Simulation summary

one Cl2 molecule on free-standing graphene with a six-atom hole (one ring) by rev-vdW-DF2 on r²SCAN+rVV10 geometries (remark: r2SCAN+rVV10 missed its lab check on the few such cases measured; one such state, which may not be the lowest) -> energy relative to the free gas, dissociated and chemisorbed -5.65 eV